Computed values

Q: What does DFT (r2SCAN) give for tetragonal ordered In0.5Ga0.5N (P-4m2)?
A: The isotropic average of the lattice thermal conductivity tensor at 300 K is 94.68 W/(m·K), the basal-plane (⊥ c) lattice thermal conductivity at T = 300 K is 104.3 W/(m·K) and the lattice thermal conductivity (κ_xx + κ_yy + κ_zz)/3 at 300 K with one isotope per element is 101.7 W/(m·K).